Calculated properties

formula, system, method, remark, result
"Ge(100)-(2×1), with one H on each dimer atom", "etch step (*Ge)2(*GeH)Ge• + HF(g) → (*Ge)2(*GeH)GeF + H(g) (the dangling bond taking F from HF), 1.28 nm² cell", r2SCAN+rVV10, -, change in zero-point energy from isolated reactants to isolated products -0.19 eV
a-In-Ga-O (cation ratio In:Ga = 1:5), "Ga atom (bonded to 4 O; 3.40 Å from the defect) at an O vacancy with two H 3.9 and 4.1 Å away (charge 0; as two H on metals; the missing O was bonded to 3 Ga; the metals nearest to the vacant site are Ga at 2.1 Å, Ga at 2.1 Å, Ga at 2.8 Å, Ga at 2.9 Å and Ga at 2.9 Å)", r2SCAN, such values missed their lab check; a learned potential made the glass; includes a lasting rearrangement of the glass, gallium-71 quadrupolar coupling C_Q -13.3 MHz; ηQ 0.05
T-phase (P42/nmc) ZrO2 (110) film with 6 layers of metal ions and vacuum on both sides, "indices w.r.t. 3.6×3.6×5.2 Å cell, O swapped for 2 Cl on both sides, 1× per side per 26 Å²", HSE06 on r2SCAN+rVV10 geometries, not checked against measurements; the bare film is only metastable; it may have no barrier to the lower form; only metastable, "reaction energy relative to the bare film per O replaced by 2 Cl, consuming HCl and releasing H2O (negative if favorable) -1.239 eV; IP − IP_bare (each from the bulk valence band edge and averaged over both faces) 0.91 eV"
m-HfO2, "Br_O center, charge 0, spin 1/2, on the O site with 3 Hf at a mean 2.08 Å, about C1 symmetry, nucleus: O with 4 Hf at 2.08 to 2.29 Å, 2.08 Å from the atom with the most spin", r2SCAN on HSE06 geometries, in a test radical the isotropic part was over 25% off the all-electron value, isotropic ¹⁷O HFCC -4.48 MHz; ¹⁷O dipolar hyperfine coupling T (A∥ = a_iso + 2T) -6.74 MHz